SrPdAl3 (I4mm) was studied in PET-OMat-S (machine-learned potential), where its bulk modulus B_0 equals 67 GPa.

Within GGA-PBEsol, V₄Pd (Fmmm) (at 12 GPa) is found to have a bulk modulus B_0 of 254 GPa.